With vdW-DF-cx, we obtain for a neutral tellurium interstitial (Teᵢ) in LaAuSTe in Pbcm (32 atoms per supercell, pure elements as reference) (remark: doubtful: it includes the strain energy of another functional's geometry) a formation energy of 1.75 eV. Calculations on a neutral strontium vacancy (V_Sr) (8-fold site) in Sr₂NiGe₂ in C2/m (30 atoms per supercell, pure elements as reference) with r2SCAN+rVV10 yield a formation energy of 2.60 eV. With DFT (PBEsol), we obtain for antimony at the tellurium position (Sb_Te) (next to 2 Cd and 2 Mg) in ordered Mg₀.₇₅Cd₀.₂₅Te in P4̄m2 (1/16 substitution) (remark: doubtful) a ΔE_sub of 1.93 eV. Calculations on FeCoGa in I4mm with MACE-MPA-0 (machine-learned potential) yield an elastic tensor component C44 of 110.5 GPa, a polycrystalline Poisson's ratio ν (Hill average) of 0.345, an aggregate compressional wave velocity VP of 5.224 km/s, a transverse sound velocity vt of the polycrystalline aggregate of 2.539 km/s and a Debye temperature ΘD from the average sound velocity of 369.0 K.